Simulation summary

Compound; Space group; Functional; Result; lab value
Pd3As; Pnma, no. 62; r2SCAN; "density ρ 10.42 g cm⁻³; energy relative to competing phases 20 meV per atom; cohesive energy 4.14 eV per atom; electronic DOS g(EF) 0.37 per eV per atom"; Pd3As (tetragonal, I-4): density = 10.88 g/cm³ (synthetic)
Ti3Nb2; I4/mmm, no. 139; optB86b-vdW; "density ρ 6.41 g cm⁻³; energy relative to competing phases 75 meV per atom; electronic DOS g(EF) 1.69 per eV per atom"; -
YCuIn; P-62m, no. 189; r2SCAN+rVV10; "density ρ 7.17 g cm⁻³; energy relative to competing phases -36 meV per atom; cohesive energy 4.22 eV per atom; electronic DOS g(EF) 0.37 per eV per atom"; -
Ba3AlAs3; Cmce, no. 64; r2SCAN; "density ρ 4.78 g cm⁻³; energy relative to competing phases -46 meV per atom; cohesive energy 3.90 eV per atom"; density = 4.87 g/cm³ (orthorhombic, 200 K, from X-ray cell)
NaAlO2; Pna21; r2SCAN+rVV10; "density ρ 2.80 g cm⁻³; energy relative to competing phases -95 meV per atom; cohesive energy 5.49 eV per atom"; density = 2.693 g/cm³ (β)
Ba7Eu(O2)8; Cm; PBE0; "density ρ 5.79 g cm⁻³; energy relative to competing phases 87 meV per atom"; -
TaNb6In; R-3m, no. 166; r2SCAN; "density ρ 9.64 g cm⁻³; energy relative to competing phases 62 meV per atom; cohesive energy 6.12 eV per atom; electronic DOS g(EF) 1.07 per eV per atom"; -
TaFeB; P-62m; r2SCAN; "density ρ 12.49 g cm⁻³; energy relative to competing phases 32 meV per atom; cohesive energy 6.84 eV per atom; electronic DOS g(EF) 0.39 per eV per atom"; -
BiHgO3; R3, no. 146; r2SCAN+rVV10; "density ρ 10.38 g cm⁻³; energy relative to competing phases 80 meV per atom; cohesive energy 3.17 eV per atom"; -
CaAu5; F-43m, no. 216; r2SCAN; "density ρ 14.38 g cm⁻³; energy relative to competing phases 1 meV per atom; cohesive energy 3.64 eV per atom; electronic DOS g(EF) 0.25 per eV per atom"; -
Sr2Rh3As3; Immm, no. 71; r2SCAN; "density ρ 7.33 g cm⁻³; energy relative to competing phases 42 meV per atom; cohesive energy 4.45 eV per atom; electronic DOS g(EF) 0.42 per eV per atom"; -
Li4Zr3O8; P2/c, no. 13; r2SCAN; "density ρ 4.39 g cm⁻³; energy relative to competing phases 52 meV per atom; cohesive energy 6.14 eV per atom"; -
PtGa8Ge3Br32; C2/m; rev-vdW-DF2; "density ρ 4.10 g cm⁻³; energy relative to competing phases 32 meV per atom"; -
CsCl-type ZrZn; -; LDA; "density ρ 7.51 g cm⁻³; energy relative to competing phases -20 meV per atom; electronic DOS g(EF) 0.21 per eV per atom"; -
PdCr7N16; P-6m2, no. 187; r2SCAN; "density ρ 5.59 g cm⁻³; energy relative to competing phases 404 meV per atom; cohesive energy 4.49 eV per atom; electronic DOS g(EF) 0.33 per eV per atom"; -
La2Pd4GaGe3; P-4m2, no. 115; r2SCAN; "density ρ 8.46 g cm⁻³; energy relative to competing phases -6 meV per atom; cohesive energy 4.77 eV per atom; electronic DOS g(EF) 0.57 per eV per atom"; -
realgar (arsenic monosulfide); P21/c, no. 14; r2SCAN+rVV10; "density ρ 3.55 g cm⁻³; energy relative to competing phases -11 meV per atom; cohesive energy 3.23 eV per atom"; density = 3.591 g/cm³ (realgar, 298 K, X-ray)
AlTi2V2N3; P63/mmc; r2SCAN; "density ρ 5.14 g cm⁻³; energy relative to competing phases 11 meV per atom; cohesive energy 6.01 eV per atom; electronic DOS g(EF) 0.25 per eV per atom"; -
KYP2O7; P21/m; r2SCAN; "density ρ 2.97 g cm⁻³; energy relative to competing phases 2 meV per atom; cohesive energy 5.79 eV per atom"; -
Pd2Au3In3; P-62m; r2SCAN+rVV10; "density ρ 13.16 g cm⁻³; energy relative to competing phases 7 meV per atom; cohesive energy 3.90 eV per atom; electronic DOS g(EF) 0.20 per eV per atom"; -
ZrCuGe2; P4/nmm, no. 129; r2SCAN; "density ρ 7.56 g cm⁻³; energy relative to competing phases -16 meV per atom; cohesive energy 4.84 eV per atom; electronic DOS g(EF) 0.40 per eV per atom"; -
PrIrCl; P-3m1; r2SCAN+D4; "density ρ 7.66 g cm⁻³; energy relative to competing phases 46 meV per atom; electronic DOS g(EF) 0.36 per eV per atom"; -
Ag8Al7RhTe16; I-4; HSEsol; "density ρ 5.61 g cm⁻³; energy relative to competing phases 77 meV per atom"; -
chalcopyrite zinc tin antimonide; -; r2SCAN; "density ρ 5.63 g cm⁻³; energy relative to competing phases -38 meV per atom; cohesive energy 2.57 eV per atom"; density = 5.752 g/cm³ (chalcopyrite, X-ray)